## 3C-silicon carbide (F4̄3m), substitutional zinc impurity at the silicon site (Zn_Si), 3C polytype, charge 0, spin 1, about C3v symmetry, nucleus: Si with 4 C at 1.87 to 1.90 Å, 1.87 Å from the atom with the most spin, mean of 6 alike
PBEsol on HSE06 geometries results
remark: the isotropic part lacks core polarization
A_iso(²⁹Si): 5.55 MHz
anisotropic HF interaction constant b for ²⁹Si (defined by A∥ = a + 2b): -0.71 MHz